First-principles data

compound; symmetry; case; functional; remark; result; experiment
trigonal Ga6PAs5; P3m1; +1.2% biaxial strain in the (10-10) plane; PBE0@PBE; -; theoretical energy gap 1.8 eV; -
SnWSe4; -; ultrathin sheet; r2SCAN; doubtful; WF 5.5 eV; -
orthorhombic ordered Hf0.25Zr0.75Se2; Amm2; -; SevenNet-0 (machine-learned potential); -; formation enthalpy -1.2 eV atom⁻¹; -
monoclinic Li3Co3VO8; C2/m; -; PBE+U; -; formation enthalpy -1.9 eV atom⁻¹; -
trigonal GaVC2; P3m1; +2% biaxial strain in the (0001) plane; r2SCAN; doubtful: the average over energy may be far from the value at the Fermi level itself, and can even change the other way; electronic DOS in a window of about ±0.4 eV centered on the Fermi energy 0.325 states/eV per atom; -
trigonal SrPb2Si2; P-3m1; -; MACE-MPA-0 (machine-learned potential); without LO-TO splitting; top zone-centre optical mode 181 1/cm; -
hexagonal PdRuGe; P63/mmc; -; PBEsol; -; average volume per atom 14 A^3/atom; -
tetragonal MgTiCo6C2; P4/mmm; -1% uniaxial strain along [100]; PBEsol; -; theoretical energy gap 0.0 eV; -
monoclinic CoPtSi2; P21; -; PET-OMAD-S (machine-learned potential); -; average volume per atom 12 A^3/atom; -
hexagonal hafnium nitride; P63/mmc; at 10 GPa; PET-OMAD-S (machine-learned potential); without LO-TO splitting; top zone-centre optical mode 671 1/cm; -
cubic ordered Rb0.5Li0.5TaO3; Fm-3m; at 7.5 GPa; PBEsol; -; average volume per atom 12 A^3/atom; -
Ga3AlN4; P-43m; -2% biaxial strain in the (001) plane; PBEsol; -; average volume per atom 11 A^3/atom; -
hexagonal Ti3Bi; P63/mmc; -; PBE; -; "a 6.002 Å; c 4.832 Å; mass per unit volume 7.769 g/cm³; average nearest-neighbor distance 2.885 Å; shortest Ti–neighbor distance in the first coordination shell 2.846 Å; maximum distance from Ti to its first-shell neighbors 3.156 Å"; -
MoN; P63mc; at 8 GPa; PBE; -; "a 2.916 Å; c 6.245 Å; mass per unit volume 7.943 g/cm³; average nearest-neighbor distance 1.969 Å; mean bond length between the Mo site and its 4 nearest neighbours 2.023 Å"; MoN (hexagonal) at ambient pressure: density = 9.2 g/cm³ (298 K)
orthorhombic CoRuGeSi; Pmn21; -; MACE-MPA-0 (machine-learned potential); -; average volume per atom 14 A^3/atom; -
hexagonal CuAl; P-6m2; -; PET-OMat-S (machine-learned potential); -; frequency of the lowest Γ-point optical mode (negative values denote imaginary frequencies) 164.7 1/cm; -